{"compound": "hydrogen ion (H⁺, N–H bonded) at a wurtzite AlN 180° DW (wall plane (213̄0))", "system": "IDB* with kinks 2.5 u.c. apart, migration step = shift of the existing kinks, q = +1, A_wall = 123 Å² per defect", "method": "LDA on r2SCAN+rVV10 geometries", "remark": "not checked against measurements; a lower path may be missing; uncorrected for its images' field, which can attract the wall", "barrier for the wall to step through the defect (easier direction) [eV]": 0.925, "barrier for the wall to step through the defect (harder direction) [eV]": 0.926, "highest overall climb for the wall to pass the defect (easier direction) [eV]": 2.023, "highest overall climb for the wall to pass the defect (harder direction) [eV]": 2.081}
{"compound": "Yb in place of Ga at the 180° domain wall on (21-30) in wurtzite GaN", "system": "an IDB* with a kink every 2½ cells, whose step moves those kinks, charge 0, one defect per 87 Å² of wall", "method": "LDA on r2SCAN+rVV10 geometries", "remark": "not checked against measurements", "barrier for the wall to step through the defect (easier direction) [eV]": 0.870, "barrier for the wall to step through the defect (harder direction) [eV]": 0.881, "highest overall climb for the wall to pass the defect (easier direction) [eV]": 1.276, "highest overall climb for the wall to pass the defect (harder direction) [eV]": 1.347, "barrier for the same area of wall without the defect [eV]": 1.146}